Calculations on a surface Hf atom (bonded to 6 O, and to O of the adsorbate; 3.1 Å below the adsorbate-free surface's top heavy atom) beside reacted BuPO3H2 (split into C4H10O3P (on Hf) and H (on O)) on am-HfO2 with a surface OH concentration of 6.7 per nm² (coverage 0.42 per nm²) with r2SCAN on r2SCAN+rVV10 geometries (remark: one small patch, and a learned potential made the glass; other products may be lower) yield a Bader charge of Hf (ground state) of 2.70 e and a Bader charge of Hf (with the core hole, counting its charge) of 2.85 e.